LDA gives the (100) CaInO2Cl surface [C2/m] (21.6 Å slab) a valence band maximum below the vacuum level of 6.57 eV.
r2SCAN+D3(BJ) predicts that the (11-20) KScO2 surface [P63/mmc] (8.0 Å slab) has a valence band maximum below the vacuum level of 3.59 eV.
PBEsol gives the (010) MgPb2SnSe4 surface [C2/m] (10.4 Å slab) a valence band maximum below the vacuum level of 4.34 eV.
WC gives the (010) surface of Mg6S5Se [C2/m] (5.5 Å film) a valence band maximum below the vacuum level of 4.64 eV.